formula; symmetry; system; method; remark; result
hydroxylated (101) face of α-cristobalite SiO2 with 4.9 OH nm⁻² present as single silanols; -; "band of the Ge-O stretch of OH bonded to Ge (mixed with the motion of the slab's own bonds; the lower in wavenumber of 2 such; one mode per cell) at the reacting site after the step Ge-O-H* + Hf(NMe2)4 → Ge-O-Hf(NMe2)3* + HNMe2 (earlier: GeCl4 binds at O-H and loses Cl as HCl, then H2O replaces the grafted group's Cl with OH, releasing HCl (three times)), cell covering 1.6 square nanometres"; rev-vdW-DF2; the product may have lower forms; average length of the bonds undergoing the stretching vibration 1.781 Å
4H-SiC; P63mc; interstitial Co, 4H polytype, charge +1, 2 unpaired electrons, no free-carrier scattering, 1e20 defects/cm³; PBEsol (partly with r²SCAN force constants) + T-matrix and Boltzmann transport; "the same calculation in r2SCAN missed its lab check on dopants that give free carriers; the defect's scattering is probably a little low; leaves out scattering by the defect's spin or reorientation"; "phonon thermal conductivity normal to the c-axis at room temperature 187 W/mK; lattice thermal conductivity along the c axis at room temperature 164 W/mK"
the reaction Si2Cl6* → SiCl2SiCl3* + Cl* on Si-terminated tetragonal MoSi2(112) precovered with 4.8 I per nm²; -; 1.24 nm² cell; harmonic transition-state theory on r²SCAN+rVV10//rev-vdW-DF2; "the same calculation in rev-vdW-DF2 missed its lab check on clean surfaces' barriers; the barrier may be too high, as the path starts above the reactants' lowest state; the surface itself rearranges; the layer rearranges into a higher form than its reference, and a lower one may exist; may be too fast, as any rise to the separated fragments isn't counted"; "log10 k_fwd (s⁻¹) at 200 °C -8.8; log10 k_fwd (s⁻¹) at 300 °C -5.2; log10 k_fwd (s⁻¹) at 400 °C -2.7; log₁₀ of the reaction probability per gas-surface collision at 300 °C, without blocking by the layer -18.7"
Al7BN8; Cm, monoclinic; Cd incorporated on the B sublattice (Cd_{B}), ordered alloy; r²SCAN with HSE06 band edges; "the host's gap may be too narrow; this method missed its lab check"; "acceptor ionization energy (1-/0) 1.01 eV; (1-/0) CTL below the CBM 4.07 eV"
bare Ir(111) surface; -; ordered monolayer of the carboxylic acid C12H24O2 (R-COOH → RCOO* + ½ H2, R = undecyl), molecular coverage 3.93 nm⁻², 1 per periodic cell; optB88-vdW on rev-vdW-DF2 geometries; "this kind of calculation missed its lab check; such changes were mostly too negative; noisy by about 0.05 eV"; ΔWF upon coating -1.84 eV
N_O defect in a-Ga-Zn-O (Ga/Zn = 1/2); -; -; HSE06 (relaxed in HSE06); "a learned potential made the glass; not checked against measurements, and a related check on crystals missed"; "SD of the (+1/-1) CTL over sites 0.26 eV; SD of the (+1/0) CTL over sites 0.42 eV; SD of the (0/-1) CTL over sites 0.32 eV; intersite standard deviation of the height of the (+1/-1) level above the top of the valence band 0.29 eV; intersite standard deviation of the height of the (+1/0) level above the top of the valence band 0.43 eV; intersite standard deviation of the height of the (0/-1) level above the top of the valence band 0.35 eV"
5-layer stack of InSe in AbbA BccB CaaC BccB CaaC stacking; -; stacking written from the bottom layer up, anion sites capitalized; optB86b-vdW; "not checked against measurements; sensitive to the choice of valence shells"; interlayer binding energy Eb per interface 18.84 meV Å⁻²
cubic diamond (carbon); -; Rh on a lattice site (Rh_{C}), charge 0, spin 1/2, about C3v symmetry, nucleus: C with 4 C at 1.49 to 1.56 Å and 1 Rh at 2.49 Å, 1.49 Å from the atom with the most spin, mean of 3 alike; DD-PBE0 on HSE06 geometries; -; "¹³C isotropic hyperfine parameter a_iso -15.3 MHz; ¹³C anisotropic hyperfine parameter b (A∥ = a + 2b) 0.64 MHz; spin density integrated over the atom's Voronoi cell 0.002 electrons"
Cu(111) clean surface; -; reaction MoF6 → MoF5* + F* (dissociative adsorption), cell cross-section 0.88 nm² parallel to the surface; r²SCAN+rVV10; the path was followed in a higher electronic state; zero-point vibrational energy (ZPVE) correction to the reaction energy of the product relative to the separated reactants -0.06 eV
silicon (100) surface, initially bare with p(2×2) buckled dimers, with 6.8 × 10¹⁴ I atoms/cm² adsorbed; -; removal of one surface atom as SiI4(g), simulation cell with a 1.18 nm² cross-section parallel to the surface; RPBE//r²SCAN+rVV10; "not checked against measurements; an upper bound"; minimum removal energy over the sites sampled, any ligands coming from the surface 3.13 eV
Cl at an interstitial site in amorphous Ga-Zn oxide (Ga:Zn = 5:1 at. ratio); -; -; DFT-r2SCAN; "a learned potential made the glass; not checked against measurements; a lower hop is often missed; one hop doesn't show how mobile it is"; standard deviation over sites of the lowest single-hop barrier for Cl migration, charge -1 0.52 eV
gallium(III) nitride; P63mc, hexagonal; N-site Se at an a-type TED, Burgers vector 1/3⟨11-20⟩, line along [0001], glide plane (1-100), core structure: 8 ring, one defect per 10.4 Å of line; HSE06 on r²SCAN geometries; "the same calculation in r2SCAN missed its lab check in Si; the clean core has a lower form, which was corrected for; the core shifts or is rebuilt, so it depends on the defects' spacing"; dislocation binding energy of the defect with charge +1, positive if attractive 2.85 eV
periodic (111) heterostructure of alternating SrZrO3 and BaZrO3 perovskite layers; -; P21 phase, stress-free 3/1 cation-layer sequence, a ≤ b ≤ c along the pseudocubic axes; PBEsol on r²SCAN+rVV10 geometries; this method missed its lab check; "clamped-ion permittivity ε∞,a 4.73; high-frequency dielectric constant along b 4.75; ε∞ along c 4.75"
SiF3–OSiH3 + H2O (aqueous Si–O cleavage, SiO2 cluster model); -; +2 explicit H2O, pure H2O, associative; PBE0-D3(BJ)/SMD//B3LYP-D4; "this method missed its lab check; no saddle was found, so a constrained structure stands in for it"; Gibbs free energy of the first transition state (Si-O bond formation) relative to the separated reactants at 25 °C 24.3 kJ/mol
cubic BN (F-43m) with Ge/(Ge+B) = 6.25% (5.3×10²¹ cm⁻³); -; periodic neutral impurities, r2SCAN lattice of the undoped host; DFT-r2SCAN; not checked against measurements; change in the Fermi level's height above the CBM on including SOC (rigid bands of the undoped host filled with as many electrons) 0.000 eV
clean α-Al2O3(1-102) surface; -; ordered monolayer of the phosphonic acid C8H19O3P (R-PO(OH)2 → RPO3H* + H*, R = octyl, H* on a surface anion); optB88-vdW on rev-vdW-DF2 geometries; "not checked against measurements; a small difference, which magnifies errors; at one density or more, protons moved, so the layer isn't quite the equation's product"; differential reaction energy per molecule from 2.74 to 4.11 molecules/nm² (negative = favorable) -5.1 eV
fluorinated wurtzite ZnO(0001), with 5.6 bridging F per nm²; -; "C atom (in C2H3O2; bonded to 3 H and C) of reacted acetic acid (split into C2H3O2 (on Zn) and H (on F)), surface coverage 0.92 nm⁻²"; HSE06 ΔSCF on r²SCAN+rVV10 geometries; "not checked against measurements; the slab has an unscreened polarization field; other products may be lower"; BE(C 1s) − BE(C 1s, C bonded to 3 H and C in AcOH gas) -0.96 eV
monoclinic gallia; -; Zn-S pair (Zn_{Ga}–S_{O}), energetically preferred configuration in each charge state; DFT-HSE06; not checked against measurements; "defect relaxation volume in charge state +1 at EF = E_VBM 12.6 Å^3; trace of the relaxation volume tensor for q = +1, EF at the CBM 20.0 Å^3; gradient of formation energy against tensile biaxial strain, (001) plane, charge +1, p-type limit (EF at VBM) -139 meV/%; linear coefficient of E_f(ε) for uniaxial stress in the [100] direction, ε > 0 in tension, charge state +1, εF at the VBM 16 meV/%"
amorphous phase of GeSe2; -; reaction Se-Se + H2S → Se-SH + H-Se of one molecule with one Se-Se bond, at one 2.34 Å bond picked for a low transition state, with the attacked Se bonded to 1 Se and 1 Ge, and the leaving Se to 1 Se and 1 Ge at an angle of 102° to the bond, before the molecule comes; r²SCAN+rVV10; a learned potential made the glass; "atoms-in-molecules (AIM) charge on the Se undergoing attack -0.22 e; Bader charge on the leaving Se atom -0.22 e"
substitutional In on the Si site near the a-SiO2/a-InGaZnO4 interface, model 2; -; 0.3 Å into the amorphous SiO2 from interface 1, at a site bonded to 4 O, Fermi level at the VBM of amorphous InGaZnO4, against tetragonal In and Si; DFT-HSE06; "one site in one model; includes a wider rearrangement of the stack; not converged with the cell's size; a hybrid's energy for a metal is a doubtful reference; not checked against measurements"; E_form(q = +1) 5.99 eV
a-InGaZnO (In:Ga:Zn = 4:2:3); -; "O atom (bonded to 1 In, 2 Ga and 1 Zn; 2.67 Å from the defect) at an O vacancy (charge 0; the missing O was bonded to 1 In, 1 Ga and 2 Zn; nearest metals Ga at 1.5 Å, Zn at 1.7 Å, Zn at 2.1 Å, In at 2.4 Å and Zn at 3.4 Å)"; DFT-r2SCAN; "not checked against measurements; a learned potential made the glass; with the core hole its sign may differ"; "initial-state O 1s core-level binding energy shift relative to the O average in the defect-free film 0.10 eV; initial-state ΔBE(O 1s) vs. the same atom without the defect 0.09 eV"
a-InGaZnO (In:Ga:Zn = 1:2:1); -; "Ga atom (neighbours O at 1.97, 1.99, 2.00 and 2.00 Å; H at 1.57 Å; nearest metal Ga at 2.99 Å; 1.57 Å from the defect) at interstitial H (charge -1; as H on metal; nearest metals Ga at 1.6 Å, Ga at 2.7 Å, Ga at 2.9 Å, Zn at 3.2 Å and Zn at 3.4 Å)"; DFT-r2SCAN; "such values missed their lab check; a learned potential made the glass; usually not the lowest form at this charge"; "⁷¹Ga QCC (C_Q) -34.1 MHz; quadrupolar asymmetry 0.62"
AlAs (F-43m) with 6.25% of the As atoms replaced by S (1.4×10²¹ cm⁻³); -; periodically repeated neutral dopants, lattice constants fixed at the undoped r2SCAN values, no SOC; DFT-r2SCAN; not checked against measurements; M_rms·V_cell for dopant scattering of electrons (q = 1.11 Å⁻¹, states 0.00 eV from Ec) 35 eV Å³
cubic gallium(III) phosphide; -; vacancy-Mg pair (V_{P}–Mg_{Ga}), charge -3, spin 1/2, about Cs symmetry, nucleus: P with 4 Ga at 2.35 to 2.45 Å, 2.45 Å from the atom with the most spin, mean of 2 alike; r²SCAN on HSE06 geometries; the isotropic part lacks core polarization; "isotropic ³¹P hyperfine coupling constant 22.9 MHz; dipolar ³¹P hyperfine coupling T (A∥ = A_iso + 2T) 3.23 MHz"
aluminum arsenide; F-43m, cubic; Al PKA, primary knock-on atom with 4 bonds to arsenic, 0 K simulation cell of 144 atoms, launched roughly 3° off [110] and 38° from head-on toward a bonded neighbor, launch line passing 0.2 Å from the aluminum atom 4.0 Å ahead; r²SCAN molecular dynamics; -; "maximum PKA displacement at a recoil energy of 6.91 eV 2.51 Å; maximum PKA displacement at a recoil energy of 8.29 eV 2.80 Å; maximum PKA displacement at a recoil energy of 9.95 eV 3.17 Å; maximum PKA displacement at a recoil energy of 10.9 eV 3.50 Å; maximum PKA displacement at a recoil energy of 11.9 eV 5.10 Å"
Ia-3 In2O3 with 4.8×10²⁰ Hf atoms/cm³ occupying 1.56% of the In positions; -; neutral dopant in a periodic supercell, site coordinated by 6 O, undoped r2SCAN lattice parameters, site symmetry 2, without SOC; DFT-r2SCAN; "not checked against measurements; another form is close in energy, and other methods may prefer it"; "energy shift upon doping of the lowest component of the split valence band maximum -0.153 eV; weight of the lowest split VBM level in the spectral function 10 %; ΔE on doping of the 2nd-lowest split VBM level -0.011 eV; spectral weight w of the second-lowest-lying state split from the VB edge 87 %"
2H-phase MoSe2 (P63/mmc) with 6.25% substitution of S for Se (dopant density 2.0×10²¹ cm⁻³); -; layered bulk crystal, periodic neutral dopants, pristine r2SCAN+rVV10 cell, no SOC; r²SCAN on r²SCAN+rVV10 geometries; not checked against measurements; "energy of the conduction valley at 0.25 along K→H above the CBM, undoped host 0.179 eV; shift on doping of the conduction valley located 0.25 of the way from K to H relative to the conduction band minimum -0.018 eV; energy depth of the K valence valley under the valence band edge, undoped host 0.323 eV; change on doping in the depth of the valence valley at K below the valence band edge 0.036 eV"
O vacancy with 2 N in place of 2 O beside it near the interface of monoclinic HfO2(001) on amorphous SiO2; -; z = 0.2 Å into m-HfO2, with z = 0 at interface 1; DFT-HSE06; "one site in one model; involves a charge at which two N have bonded as N2 or its anion; the defect moves or rebonds away from this site"; total spin magnetisation in charge state +4 0.00 μ_B
reaction [Sn(C6H4O2)(H2O)2] + C6H4O2²⁻ ⇌ [Sn(C6H4O2)2]²⁻ + 2 H2O in aqueous solution; -; ligand, in any protonation state: catecholate; ωB97M-V/SMD//B3LYP-D4 with 12 explicit outer waters; "this method missed its lab check; the method's mean absolute error on like measurements is 2.5 log units"; "log K for binding at 25 °C 10.4; standard Gibbs free energy of reaction at 25 °C -59.3 kJ/mol"
AlN(10-10), with one NH2 on each top Al and one H on each top N; -; "surface N atom (bonded to 3 Al, and to Al of the adsorbate; 1.7 Å below the adsorbate-free surface's top heavy atom) beside the adsorbed product of the step N-AlMe2* + N2H4 → N-AlMe(NHNH2)* + CH4 (earlier: AlMe3 monomer binds at N-H and loses Me as CH4), coverage 1.08 per nm²"; PBEsol ΔSCF on r²SCAN+rVV10 geometries; "its lab check passed, but had no case like this; the product may have lower forms"; "EB(N 1s) (adsorbate-free surface E_vac = 0, calibrated to one experimental line) 401.01 eV; EB(N 1s) − EB(substrate N 1s) 0.06 eV"
amorphous WO3; -; reaction W-O + NH3 → W-NH2 + H-O of one molecule with one W-O bond, at one 1.69 Å bond picked as typical, with the attacked W bonded to 6 O, and the leaving O to 1 W; PBE0-D3(BJ) on r²SCAN+rVV10 geometries; "a learned potential made the glass; its cells are open ones, with large voids"; "calculated Eg(Γ) before the molecule arrives 4.34 eV; calculated Γ-point band gap of the supercell in the pre-reaction complex 4.43 eV"
bare θ-TaN(0001), ending in Ta; -; S atom (bonded to 3 Ta of the surface) of reacted EtSH (split into C2H5 (on Ta), S (on Ta) and H (on Ta)), coverage 1.12 per nm²; RPBE ΔSCF on r²SCAN+rVV10 geometries; "its lab check passed, but had no case like this; the surface is metastable, as it has a lower form; other products may be lower"; S 2p3/2 BE (vs. EF, one-point calibration to experiment) 161.58 eV